Calculated properties

Within hybrid DFT (HSE06), C on Si's site near the interface of nitrided SiO2 on 4H-SiC(11-20) (2.3 Å into the 4H-SiC from interface 1, at a site bonded to 3 C + 1 N) (remark: one site in one model; this method missed its lab check) is found to have an isotropic hyperfine constant a_iso for C-13 on the atom carrying the most spin, charge state -1 of 122.9 MHz.